Simulation summary

Eu4AsSe3 (No. 139) by r2SCAN+rVV10 -> field gradient Vzz (As) -1.03 ×10²¹ V/m², field gradient's asymmetry (As) 0.00, quadrupole coupling size (As) 7.77 MHz, highest NQR line (As) 3.89 MHz